Calculated properties

Calculations on n-type conduction in tetragonal Na2[B(OH)4]Cl (No. 129) with r²SCAN + spin-orbit coupling yield a Seebeck coefficient S at T = 600 K and doping concentration 1e+18 cm⁻³ of -493 μV/K, a Seebeck coefficient S at T = 600 K and doping concentration 1e+19 cm⁻³ of -298 μV/K and a Seebeck coefficient S at T = 600 K and doping concentration 1e+20 cm⁻³ of -124 μV/K. Calculations on p-type transport in monoclinic ZnGe(PO4)2 (No. 12) with r²SCAN + spin-orbit coupling yield a Seebeck coefficient S at T = 600 K and doping concentration 1e+18 cm⁻³ of 663 μV/K, a Seebeck coefficient S at T = 600 K and doping concentration 1e+19 cm⁻³ of 465 μV/K, a Seebeck coefficient S at T = 600 K and doping concentration 1e+20 cm⁻³ of 271 μV/K and a Seebeck coefficient S at T = 600 K and doping concentration 1e+21 cm⁻³ of 107 μV/K. With HSE06 + spin-orbit coupling, we obtain for electrons in Ba2YInO5 (Cmc21) a Seebeck coefficient S at T = 600 K and doping concentration 1e+18 cm⁻³ of -468 μV/K, a Seebeck coefficient S at T = 600 K and doping concentration 1e+19 cm⁻³ of -273 μV/K and a Seebeck coefficient S at T = 600 K and doping concentration 1e+20 cm⁻³ of -108 μV/K. With r²SCAN + spin-orbit coupling, we obtain for n-type conduction in rock-salt PrN (remark: The undoped crystal's own electrons and holes change the coefficient by 10 μV/K or more up to 10¹⁹ per cm³ at 300 K, up to 10¹⁹ at 600 K and up to 10²⁰ at 900 K, and the second set's often at heavier doping and lower temperature too. Those values hang on the gap, and on giving electrons and holes the same relaxation time. r2SCAN usually makes a gap too narrow. In the DFT code and without spin-orbit coupling, HSE06 gives these bands a gap of 0.54 eV) a Seebeck coefficient S at T = 600 K and doping concentration 1e+18 cm⁻³ of -47 μV/K, a Seebeck coefficient S at T = 600 K and doping concentration 1e+19 cm⁻³ of -77 μV/K and a Seebeck coefficient S at T = 600 K and doping concentration 1e+20 cm⁻³ of -107 μV/K. With HSE06 + spin-orbit coupling, we obtain for p-type transport in tetragonal HgAu2F8 (No. 124) a Seebeck coefficient S at T = 600 K and doping concentration 1e+18 cm⁻³ of 803 μV/K, a Seebeck coefficient S at T = 600 K and doping concentration 1e+19 cm⁻³ of 605 μV/K, a Seebeck coefficient S at T = 600 K and doping concentration 1e+20 cm⁻³ of 408 μV/K and a Seebeck coefficient S at T = 600 K and doping concentration 1e+21 cm⁻³ of 219 μV/K. Calculations on electrons in CaCuSF (P4/nmm) with r²SCAN + spin-orbit coupling yield a Seebeck coefficient S at T = 600 K and doping concentration 1e+18 cm⁻³ of -466 μV/K, a Seebeck coefficient S at T = 600 K and doping concentration 1e+19 cm⁻³ of -271 μV/K and a Seebeck coefficient S at T = 600 K and doping concentration 1e+20 cm⁻³ of -107 μV/K. With r²SCAN + spin-orbit coupling, we obtain for p-type transport in orthorhombic BaGa2Se2S2 (No. 66) a Seebeck coefficient S at T = 600 K and doping concentration 1e+18 cm⁻³ of 619 μV/K, a Seebeck coefficient S at T = 600 K and doping concentration 1e+19 cm⁻³ of 422 μV/K, a Seebeck coefficient S at T = 600 K and doping concentration 1e+20 cm⁻³ of 230 μV/K and a Seebeck coefficient S at T = 600 K and doping concentration 1e+21 cm⁻³ of 75 μV/K. With r²SCAN + spin-orbit coupling, we obtain for holes in AgBi4F13 (I-4) (remark: The holes are so heavy that they may hop rather than move in bands, which the calculation assumes) a Seebeck coefficient S at T = 600 K and doping concentration 1e+18 cm⁻³ of 811 μV/K, a Seebeck coefficient S at T = 600 K and doping concentration 1e+19 cm⁻³ of 612 μV/K, a Seebeck coefficient S at T = 600 K and doping concentration 1e+20 cm⁻³ of 414 μV/K and a Seebeck coefficient S at T = 600 K and doping concentration 1e+21 cm⁻³ of 210 μV/K. With HSE06 + spin-orbit coupling, we obtain for n-type conduction in monoclinic In3SbS6 (No. 11) a Seebeck coefficient S at T = 600 K and doping concentration 1e+18 cm⁻³ of -622 μV/K, a Seebeck coefficient S at T = 600 K and doping concentration 1e+19 cm⁻³ of -424 μV/K, a Seebeck coefficient S at T = 600 K and doping concentration 1e+20 cm⁻³ of -231 μV/K and a Seebeck coefficient S at T = 600 K and doping concentration 1e+21 cm⁻³ of -86 μV/K. Calculations on n-type conduction in tetragonal AgCu2PS4 (No. 121) with r²SCAN + spin-orbit coupling yield a Seebeck coefficient S at T = 600 K and doping concentration 1e+18 cm⁻³ of -518 μV/K, a Seebeck coefficient S at T = 600 K and doping concentration 1e+19 cm⁻³ of -332 μV/K, a Seebeck coefficient S at T = 600 K and doping concentration 1e+20 cm⁻³ of -201 μV/K and a Seebeck coefficient S at T = 600 K and doping concentration 1e+21 cm⁻³ of -106 μV/K. Calculations on electrons in La2Zn6Ge3 (P-62m) with HSE06 + spin-orbit coupling yield a Seebeck coefficient S at T = 600 K and doping concentration 1e+18 cm⁻³ of -44 μV/K, a Seebeck coefficient S at T = 600 K and doping concentration 1e+19 cm⁻³ of -44 μV/K, a Seebeck coefficient S at T = 600 K and doping concentration 1e+20 cm⁻³ of -48 μV/K and a Seebeck coefficient S at T = 600 K and doping concentration 1e+21 cm⁻³ of -36 μV/K. With HSE06 + spin-orbit coupling, we obtain for holes in Mg4SnGe (R-3m) a Seebeck coefficient S at T = 600 K and doping concentration 1e+18 cm⁻³ of -52 μV/K, a Seebeck coefficient S at T = 600 K and doping concentration 1e+19 cm⁻³ of 95 μV/K, a Seebeck coefficient S at T = 600 K and doping concentration 1e+20 cm⁻³ of 156 μV/K and a Seebeck coefficient S at T = 600 K and doping concentration 1e+21 cm⁻³ of 62 μV/K. With HSE06 + spin-orbit coupling, we obtain for p-type transport in triclinic YSc3(BO3)4 (No. 2) a Seebeck coefficient S at T = 600 K and doping concentration 1e+18 cm⁻³ of 817 μV/K, a Seebeck coefficient S at T = 600 K and doping concentration 1e+19 cm⁻³ of 619 μV/K, a Seebeck coefficient S at T = 600 K and doping concentration 1e+20 cm⁻³ of 421 μV/K and a Seebeck coefficient S at T = 600 K and doping concentration 1e+21 cm⁻³ of 226 μV/K. Calculations on holes in 2H-SiC (P63mc) with r²SCAN + spin-orbit coupling yield a Seebeck coefficient S at T = 600 K and doping concentration 1e+18 cm⁻³ of 678 μV/K, a Seebeck coefficient S at T = 600 K and doping concentration 1e+19 cm⁻³ of 480 μV/K, a Seebeck coefficient S at T = 600 K and doping concentration 1e+20 cm⁻³ of 285 μV/K and a Seebeck coefficient S at T = 600 K and doping concentration 1e+21 cm⁻³ of 117 μV/K. With r²SCAN + spin-orbit coupling, we obtain for p-type transport in tetragonal Ga2GeTe (No. 122) (remark: The undoped crystal's own electrons and holes change the coefficient by 10 μV/K or more up to 10¹⁸ per cm³ at 900 K, and the second set's often at heavier doping and lower temperature too. Those values hang on the gap, and on giving electrons and holes the same relaxation time. r2SCAN usually makes a gap too narrow. HSE06 gives these bands a gap of 1.00 eV) a Seebeck coefficient S at T = 600 K and doping concentration 1e+18 cm⁻³ of 516 μV/K, a Seebeck coefficient S at T = 600 K and doping concentration 1e+19 cm⁻³ of 326 μV/K, a Seebeck coefficient S at T = 600 K and doping concentration 1e+20 cm⁻³ of 161 μV/K and a Seebeck coefficient S at T = 600 K and doping concentration 1e+21 cm⁻³ of 67 μV/K. With r²SCAN + spin-orbit coupling, we obtain for p-type transport in orthorhombic Rb3Au7 (No. 65) (remark: The undoped crystal's own electrons and holes change the coefficient by 10 μV/K or more up to 10²¹ per cm³ at 300 K, up to 10²¹ at 600 K and up to 10²¹ at 900 K, and the second set's often at heavier doping and lower temperature too. Those values, of which some even have their sign reversed, hang on the overlap, and on giving electrons and holes the same relaxation time. r2SCAN can close a real gap. HSE06 gives these bands no gap) a Seebeck coefficient S at T = 600 K and doping concentration 1e+18 cm⁻³ of -3 μV/K, a Seebeck coefficient S at T = 600 K and doping concentration 1e+19 cm⁻³ of -3 μV/K, a Seebeck coefficient S at T = 600 K and doping concentration 1e+20 cm⁻³ of -3 μV/K and a Seebeck coefficient S at T = 600 K and doping concentration 1e+21 cm⁻³ of -1 μV/K.